Computed values

1. intermetallic Mg3NiRh2 (Cmmm): r2SCAN meta-GGA log moment slope with log volume 6.08, hydrostatic bulk modulus 115 GPa